DFT results

Calculations on a Cl interstitial defect in niobium trialuminide (Al3Nb) (space group I4/mmm) (TiAl3 prototype, Pearson symbol tI8) with LAK + defect scattering theory (remark: not checked against measurements; only the initial slope, as a whole at.% may add far less; may not be converged with the cell's size; another form has nearly the same energy) yield a residual resistivity in the dilute limit (averaged over directions) of 52.0 μΩ cm per at.%. With RPBE on rescaled rev-vdW-DF2 geometries, we obtain for Si-terminated IrSi(011) with one Si atom in the surface plane replaced by Ag (lattice constants ordered b < a < c) (remark: the same calculation in rev-vdW-DF2 missed its lab check on pure metals; reference state: a whole plane shifted sideways, so it may depend on the slab's size) a segregation energy (from the like site 4.5 Å deep, negative if this site is favored) of -1.82 eV. With rev-vdW-DF2, we obtain for AlCl3 adsorbed on Al-terminated γ-TiAl(110) a zero-point energy change on adsorption of 0.01 eV, a net Bader charge on the adsorbate of -1.23 e, a work function change on adsorption (one adsorbate per 1.37 nm²) of 0.65 eV and a highest harmonic wavenumber of the adsorbate of 443 cm-1. Calculations on the surface reaction CCC(ads) → C2(ads) + C(ads) on Ru/Si-terminated, CsCl-structured RuSi(110) with rev-vdW-DF2 (remark: this method missed its lab check; the barrier may be too low, as DFT didn't follow the whole path) yield an activation barrier from the adsorbed reactant of 1.81 eV. With transition-state theory on optB88-vdW//r²SCAN+rVV10 (no better than guessing on published processes), we obtain for the initial uptake of MoCl5 after the inhibitor acetylacetone (enol) (100 Pa; a layer with a one-molecule gap in each cell wherever it stays) on clean Pt(111) compared with amorphous SiO2 with an OH density of 4.1 nm⁻² (precursor partial pressure 10 Pa) (remark: r2SCAN+rVV10 missed its lab check on sticking probabilities; first steps on ideal surfaces, not a film's selectivity; one patch of a glass that a learned potential made; the slab has a lower form; this approach missed its lab check on selectivity; uptake on Pt(111) may be too high; uptake on SiO2 may be too low) a log10 of the uptake rate on Pt(111) over that on SiO2 (250 °C) of 0.0. With HSE06 ΔSCF on r²SCAN geometries, we obtain for a Zn atom (neighbours O at 1.88, 1.92, 2.03 and 2.16 Å; nearest metal In at 3.09 Å; 3.86 Å from the defect) at an O vacancy (charge +2; the missing O was bonded to 3 In and 1 Zn; nearest metals In at 2.4 Å, In at 2.6 Å, Zn at 2.8 Å, In at 3.2 Å and Zn at 3.3 Å) in low-density a-InGaZnO4 (ρ = 5.24 g/cm³) (remark: not checked against measurements; a learned potential made the glass; includes a lasting rearrangement of the glass; without the cell's charged background, about 0.2 eV higher per unit of positive charge) a core-level Zn 2p binding-energy shift (relative to its element's mean in the defect-free film) of -0.80 eV. Calculations on an O vacancy near the HfO2/SiO2/Si0.5Ge0.5(001) interface (Si0.5Ge0.5 strained to Si) (0.1 Å into the amorphous SiO2 from interface 1, the upper (001) face of Si0.5Ge0.5 against SiO2, at a site bonded to 2 Si) with HISS (remark: one site in one model; shallow levels aren't counted) yield a stable charge across the gap of Si0.5Ge0.5 of 0.00 e. With r²SCAN on r²SCAN+rVV10 geometries, we obtain for a surface O atom (bonded to H and Si, and to Zr of the adsorbate; level with the adsorbate-free surface's top heavy atom) beside the adsorbed product of the step O-Zr(NMe2)3* + H2O → O-Zr(NMe2)2(OH)* + HNMe2 (earlier: Zr(NMe2)4 binds at O-H and loses NMe2 as HNMe2) on α-cristobalite SiO2(101) with 4.9 single silanols per nm² (coverage 0.61 per nm²) (remark: the product may have lower forms) a Bader charge of O (ground state) of -1.46 e and a Bader charge of O (with the core hole, counting its charge) of -1.03 e. With harmonic transition-state theory on r²SCAN+rVV10//rev-vdW-DF2, we obtain for HCN* → CN* + H* on Co/Si-terminated CoSi(100) (remark: the same calculation in rev-vdW-DF2 missed its lab check on barriers; the slab's lower magnetic state isn't used) a log10 of the forward rate constant in s⁻¹ (200 °C) of 7.8, a log10 of the forward rate constant in s⁻¹ (300 °C) of 8.8, a log10 of the forward rate constant in s⁻¹ (400 °C) of 9.4, a log10 of the backward rate constant in s⁻¹ (300 °C, per site at unit coverages) of 8.8 and a log10 of the reaction probability per collision from the gas (300 °C) of 0.0. Calculations on the gas-phase dissociation ReO2(NH2) → ReO(NH2) + O with PBE0-D3(BJ)//ωB97X-D3(BJ) (remark: not checked against measurements) yield a bond dissociation energy at 0 K of 7.09 eV. With LAK on r²SCAN geometries, we obtain for a Zn atom (neighbours O at 1.89, 1.96 and 2.16 Å; H at 1.69 Å; nearest metal Ga at 2.64 Å; 1.69 Å from the defect) at an O vacancy holding one H (charge 0; as H on metal; the missing O was bonded to 2 In, 1 Ga and 1 Zn; nearest metals Zn at 2.1 Å, In at 2.2 Å, In at 2.2 Å, Ga at 2.2 Å and Zn at 3.4 Å) in amorphous In-Ga-Zn oxide (In:Ga:Zn = 2:1:3) (remark: a learned potential made the glass; this form is never the stable one in HSE06) a net s spin on the atom (in its PAW sphere) of 0.010 electrons, a net p spin on the atom (in its PAW sphere) of 0.015 electrons and a net d spin on the atom (in its PAW sphere) of 0.006 electrons. Calculations on SiH2CH2CHCH2 on the Si-terminated PtSi(011) surface (axes b < a < c) with r²SCAN+rVV10//rev-vdW-DF2 (remark: the same calculation in rev-vdW-DF2 missed its lab check) yield a formation energy (against CH4(g), SiH4(g) and H2(g)) of 1.06 eV.